{"compound": "monoclinic zirconia", "space_group": "P2_1/c", "system": "pair made of a hydrogen interstitial defect and a hydrogen interstitial defect, charge +1, spin 1/2, about C1 symmetry, nucleus: Zr with 7 O at 2.13 to 2.25 Å and 1 H at 2.39 Å, with the most spin", "method": "DD-PBE0 on HSE06 geometries", "remark": "hardly checked against measurements for such a metal; this charge is never the stable one; the orbital term is left out, and may be large; the isotropic part lacks core polarization", "b(⁹¹Zr) (axial hf coupling, A∥ = a + 2b) [MHz]": -10.5}